At the hybrid DFT (HSE06) level, TlSe-type TlS shows a theoretical VBM–CBM gap of 1.07 eV. As measured, TlS (I4/mcm) has a band gap of 0.9 eV.